| formula | system | theory | remark | ¹⁷O NMR quadrupolar coupling parameter C_Q [MHz] | asymmetry η_Q of the quadrupole coupling tensor |
|---|---|---|---|---|---|
| amorphous phase of InGaZnO4 (3 K/ps quench) | O atom (bonded to 3 In and 1 Ga at 1.89 to 2.30 Å), defect-free, quenched sample 5 | DFT-r2SCAN | such values missed their lab check; a learned potential made the glass | -2.04 | 0.58 |